DFT results

compound & case & theory & remark & shift of the vacuum level from the unmodified surface, relative to the potential deep in the slab [eV] \\
\hline
initially bare amorphous HfO2, after adsorbing 5.0 HF per nm² & 1.20 nm² cell & HSE06//r2SCAN+rVV10 & a rebuilt layer, which a real surface needn't reach; one patch of a glass that a learned potential made & 0.01 \\
H-covered Si(100) at 1.7 H atoms/nm², starting from the clean p(2×2) buckled-dimer surface & 1.18 nm² cell & RPBE//r2SCAN+rVV10 & r2SCAN+rVV10 missed its lab check on level shifts & -0.08 \\